{"compound": "Fe8GaHf3", "space_group": "#8", "system": "neutral Fe-site vacancy (site 2 of 4), 36 atoms per supercell", "method": "GGA-PBEsol", "density of states within about 0.4 eV of the Fermi energy [states/eV per atom]": 0.900, "spin polarisation near the Fermi level [%]": -4.54, "total magnetic moment per cell [Bohr magnetons]": 31.8, "largest atomic spin magnetic moment [Bohr magnetons]": 1.733}